Computed values

Task: estimate the r2SCAN with spin–orbit coupling result for p-type carriers in CeHf₃O₈ (P1̄, No. 2).
Answer: Seebeck coefficient S at T = 600 K and doping concentration 1e+18 cm⁻³ 786 μV/K, Seebeck coefficient S at T = 600 K and doping concentration 1e+19 cm⁻³ 588 μV/K, Seebeck coefficient S at T = 600 K and doping concentration 1e+20 cm⁻³ 390 μV/K and Seebeck coefficient S at T = 600 K and doping concentration 1e+21 cm⁻³ 194 μV/K